First-principles data

Al2Cd3Si3O12 (Ia-3d, #230) was studied in r2SCAN, where its calculated density equals 5.36 g cm⁻³, its decomposition energy (negative if stable) equals -20 meV atom⁻¹ and its cohesive energy (E_coh) equals 5.55 eV/atom.

Within r2SCAN+rVV10, AgCsSiTe3 (Cmcm, #63) is found to have a calculated density of 4.77 g cm⁻³ and a cohesive energy (E_coh) of 3.16 eV/atom.

Within r2SCAN+rVV10, Al5Mg2LiTe10 (I-4, #82) is found to have a calculated density of 4.26 g cm⁻³, a decomposition energy (negative if stable) of 7 meV atom⁻¹ and a cohesive energy (E_coh) of 3.43 eV/atom.

Mo10LiN12 (P-31m, #162) was studied in r2SCAN, where its calculated density equals 8.14 g cm⁻³, its cohesive energy (E_coh) equals 5.50 eV/atom and its total DOS at the Fermi energy equals 0.263 per eV per atom.

ordered In0.5Ga0.5Te (P21/c, #14) was studied in r2SCAN+rVV10, where its calculated density equals 5.53 g cm⁻³ and its cohesive energy (E_coh) equals 3.08 eV/atom.

Within r2SCAN, La2TiRuO6 (P21/c) is found to have a calculated density of 7.01 g cm⁻³, a decomposition energy (negative if stable) of 67 meV atom⁻¹ and a cohesive energy (E_coh) of 6.65 eV/atom.

Within r2SCAN+rVV10, 1T-MnO2 (P-3m1, #164) is found to have a calculated density of 4.64 g cm⁻³ and a cohesive energy (E_coh) of 5.04 eV/atom. Experiment gives MnO2 (phase not stated) a density of 5.02 g/cm³ and a cohesive energy of 1299.1 kJ/mol (298.15 K, atomisation enthalpy at 298 K).

Mo3O8 (P21, #4) was studied in r2SCAN+U, where its calculated density equals 3.76 g cm⁻³ and its decomposition energy (negative if stable) equals 35 meV atom⁻¹.

Co3IrGe6Te2 (P1) was studied in r2SCAN, where its calculated density equals 8.25 g cm⁻³, its decomposition energy (negative if stable) equals 120 meV atom⁻¹, its cohesive energy (E_coh) equals 4.17 eV/atom and its total DOS at the Fermi energy equals 0.12 per eV per atom.

Ni6NbZr (Pmm2, #25) was studied in r2SCAN, where its calculated density equals 8.94 g cm⁻³, its cohesive energy (E_coh) equals 5.32 eV/atom and its total DOS at the Fermi energy equals 0.573 per eV per atom.

Pb2Zn15Ge13Si2As32 (P-4, #81) was studied in HSE06, where its calculated density equals 5.29 g cm⁻³ and its decomposition energy (negative if stable) equals 36 meV atom⁻¹.

Within r2SCAN+D4, Ag5LiBr6 (P3m1, #156) is found to have a calculated density of 5.14 g cm⁻³ and a decomposition energy (negative if stable) of 68 meV atom⁻¹.